Simulation summary

[ωB97X-D3(BJ)] gaseous GeCl(NH2)3⁻, doublet, anion of: triaminochlorogermane: maximum bond angle θ(N-Ge-N) = 115 deg